Calculated properties

r2SCAN+rVV10 run on ordered Al0.5Ga0.5Se (Cm, monoclinic) (remark: doubtful: it includes the strain energy of another functional's geometry) finished: formation energy from the elements = -0.74 eV per atom
hybrid DFT (HSE06) run on Ag2ZnSiO4 (I-42m) finished: calculated direct band gap = 2.396 eV
hybrid DFT (HSE06) run on CuIrZr (Cmcm, orthorhombic), at 10 gigapascals finished: lowest zone-center optical phonon frequency (negative if imaginary) = 91.83 1/cm
hybrid DFT (HSE06) run on C2SSbZr4 (P-6m2, hexagonal) finished: average volume per atom = 16.5 Å^3/atom
WC run on AgPd8 (I4/mmm, tetragonal) finished: density of states within about 0.4 eV of the Fermi energy = 1.656 states/eV per atom
DFT (PBEsol) run on In2Ga3P2Sb3 (R3m) finished: lowest zone-center optical phonon frequency (negative if imaginary) = 28.86 1/cm, average lattice thermal conductivity at room temperature = 7.500 W m-1 K-1, lattice contribution to the thermal conductivity normal to the c axis at room temperature = 8.931 W m-1 K-1, average κL at room temperature (isotopically pure) = 7.571 W m-1 K-1
DFT (PBEsol) run on GeSi2 (I-4m2, tetragonal), (001) plane strained biaxially by -3% finished: lowest zone-center optical phonon frequency (negative if imaginary) = 84.84 1/cm, average lattice thermal conductivity at room temperature = 63.08 W m-1 K-1, lattice contribution to the thermal conductivity normal to the c axis at room temperature = 64.71 W m-1 K-1, average κL at room temperature (isotopically pure) = 70.54 W m-1 K-1
hybrid DFT (HSE06) run on Sr4Zn (Pm-3m, cubic) finished: formation energy from the elements = 0.02 eV per atom
DFT (LDA) run on Sr4Br3Cl5 (Pm) finished: calculated direct band gap = 4.543 eV
DFT (r2SCAN) run on N3Sc2Y (Immm, orthorhombic) finished: average volume per atom = 12.6 Å^3/atom
PET-MAD-S 1.6 (machine-learned potential) run on BeHg3S2Se2 (Fmm2, orthorhombic) finished: Voigt–Reuss–Hill shear modulus = 21.52 GPa, E_VRH = 57.35 GPa, ω_max(Γ) of the simulation cell = 553.9 1/cm, ΔE_mix vs. P-4m2 Be2SSe and P-4m2 Hg2SSe = 5.955 meV per atom, Poisson's ratio (Voigt–Reuss–Hill average) = 0.332, vL (polycrystal) = 3.461 km/s
DFT (PBEsol) run on MoNb (Cmm2, orthorhombic) finished: bulk modulus = 229 GPa